DFT results

PBEsol gives tetragonal Ca2Zn2OSe2F2 in I4/mmm (remark: doubtful) a hole mass (harmonic mean over directions) of 6.094 m_e. PBEsol gives tetragonal Mg3GeSe4 in I-42m a hole mass (harmonic mean over directions) of 0.732 m_e, an elastic constant C11 of 53.41 GPa, an elastic constant C12 of 41.36 GPa, an elastic constant C13 of 41.21 GPa and an elastic constant C33 of 53.76 GPa. PBEsol predicts that rhombohedral ordered MgSe0.75Te0.25 in R3m has a hole mass (harmonic mean over directions) of 0.484 m_e, a shear modulus (Hill average) of 13.94 GPa, a Young's modulus (Hill average) of 37.81 GPa, an elastic constant C11 of 67.17 GPa and an elastic constant C12 of 34.12 GPa. PBEsol gives Cd2ZnS2Te in I-4m2 (remark: doubtful) a hole mass (harmonic mean over directions) of 0.509 m_e.